Ba5InBr5 (space group C2/m) by r2SCAN+rVV10 -> electrons per atom (filled shells, Ba 5p) 5.9, band centre from the Fermi level (filled shells, Ba 5p) -14.88 eV, electrons per atom (filled shells, In 5s) 1.6, band centre from the Fermi level (filled shells, In 5s) -4.56 eV, electrons per atom (filled shells, In 5p) 4.0, band centre from the Fermi level (filled shells, In 5p) -0.47 eV
LiCe3SiS7 (space group P63) by hybrid DFT (HSE06) -> calculated band gap 2.74 eV
Cs4Pu3Si4O17 (space group P1) by r2SCAN+U -> electrons per atom (filled shells, Cs 5p) 5.9, band centre from the valence band top (filled shells, Cs 5p) -6.85 eV, electrons per atom (filled shells, Pu 6d) 1.5, band centre from the valence band top (filled shells, Pu 6d) -3.53 eV, electrons per atom (filled shells, Pu 5f) 4.6, band centre from the valence band top (filled shells, Pu 5f) -1.70 eV
Tl3Bi2NpS6 (space group C2/m) by r2SCAN+rVV10 -> volume 27.0 Å³ per atom